Calculated properties

According to PBEsol, LiCd2Ti6C3 in Cm has a computed energy band gap of 0.00 eV.
According to PBEsol+DMFT, W4Ti in R-3m, #166 has a computed energy band gap of 0.00 eV.
At the HSE06 level, Hg4Zn2S3Se3 in P3m1 (-1.5% biaxial strain in the (0001) plane) shows a computed energy band gap of 0.39 eV.
According to HSE06, InAl3NP2As in Pm, #6 has a computed energy band gap of 0.00 eV.
At the r2SCAN level, ordered Mg0.5Zn0.5S in R3m, #160 (under biaxial strain of -3% in the (0001) plane) shows a computed energy band gap of 3.14 eV.
According to evGW0@r2SCAN, Cd2CaCs2Te4 in C2/m, #12 has a computed energy band gap of 2.77 eV.
According to DD-RSH-CAM, ordered Hf0.5Ti0.5GeO4 in Pmmm, #47 has a computed energy band gap of 4.23 eV.
According to PBEsol, TlCs3F4 in R3m, #160 (under biaxial strain of +1% in the (0001) plane) has a computed energy band gap of 4.02 eV.